Calculated properties

β-SiC, point defect $\mathrm{C_{i}}$, 3C polytype, charge 0, D2d symmetry; HSE06 at r2SCAN's lattice (remark: the ground state's spin is unsure); C-C bond distance at the defect site 1.372 angstrom